Computed values

CoMnTeO6 (space group P42nm), at 300 K by r²SCAN+U -> heat-carrier mean free path (median) 82 nm, thermal-conductivity-weighted median phonon group velocity 3.9 km s⁻¹, median lifetime of heat-carrying phonons 19 ps
CsC₁₀ (space group Im3̄), at 300 K by DFT (r2SCAN) -> heat-carrier mean free path (median) 21 nm, thermal-conductivity-weighted median phonon group velocity 1.4 km s⁻¹, median lifetime of heat-carrying phonons 16 ps